Calculated properties

orthorhombic NaClO4 [No. 62] | r2SCAN | calculated bandgap 6.4 eV